First-principles data

Compound, Symmetry, System, Theory, Result
Be₂Si₂AsP₃, "C2, no. 5", Sn_As defect, "r2SCAN, against HSE06's band edges", acceptor transition level relative to the valence band maximum 1.12 eV; deepest defect level measured from the nearest band edge 0.56 eV
PbZrO₃, "Pbam, no. 55", Sr_Zr defect, "r2SCAN, against HSE06's band edges", acceptor transition level relative to the valence band maximum 0.84 eV; deepest defect level measured from the nearest band edge 0.84 eV; defect emission peak energy 1.30 eV; classical carrier capture barrier ΔEb 0.28 eV
CuCdAlS₃, "Cm, no. 8", Al-site vanadium, "r2SCAN, against HSE06's band edges", acceptor transition level relative to the valence band maximum 1.69 eV; deepest defect level measured from the nearest band edge 0.24 eV; defect emission peak energy 1.31 eV; classical carrier capture barrier ΔEb 1.15 eV
chalcopyrite CuInSe2, I-42d, interstitial O, "r2SCAN, against HSE06's band edges", acceptor transition level relative to the valence band maximum 0.50 eV; deepest defect level measured from the nearest band edge 0.25 eV
ordered MgTe₀.₅Se₀.₅, "R3m, no. 160", Tl_Mg defect, "r2SCAN+rVV10, against HSE06's band edges", acceptor transition level relative to the valence band maximum 1.48 eV; deepest defect level measured from the nearest band edge 1.15 eV
moissanite-6H (SiC), -, In_Si defect, "r2SCAN, against HSE06's band edges", acceptor transition level relative to the valence band maximum 0.93 eV; deepest defect level measured from the nearest band edge 0.93 eV
ZnAlPSe, "R3m, no. 160", Li_Zn defect, "r2SCAN, against HSE06's band edges", acceptor transition level relative to the valence band maximum 0.54 eV; deepest defect level measured from the nearest band edge 0.54 eV
ordered Mg₀.₂₅Cd₀.₇₅Te, "P4̄3m, no. 215", Li_Mg defect, "r2SCAN+rVV10, against HSE06's band edges", acceptor transition level relative to the valence band maximum 0.16 eV; deepest defect level measured from the nearest band edge 0.16 eV; defect emission peak energy 1.49 eV; classical carrier capture barrier ΔEb 1.60 eV
SrSiO₃, "Pm3̄m, no. 221", B_Si defect, "r2SCAN, against HSE06's band edges", acceptor transition level relative to the valence band maximum 1.12 eV; deepest defect level measured from the nearest band edge 1.12 eV
ordered CdTe₀.₅Se₀.₅, "P4̄m2, no. 115", Sb_Te defect, "r2SCAN+rVV10, against HSE06's band edges", acceptor transition level relative to the valence band maximum 0.69 eV; deepest defect level measured from the nearest band edge 0.66 eV; defect emission peak energy 0.39 eV; classical carrier capture barrier ΔEb 0.14 eV
wurtzite-stannite Cu₂CdSiSe₄, -, Sᵢ defect, "r2SCAN, against HSE06's band edges", acceptor transition level relative to the valence band maximum 1.45 eV
pyrite-type GeN2, Pa-3, Zr on Ge's site, "r2SCAN, against HSE06's band edges", acceptor transition level relative to the valence band maximum 3.12 eV; deepest defect level measured from the nearest band edge 0.74 eV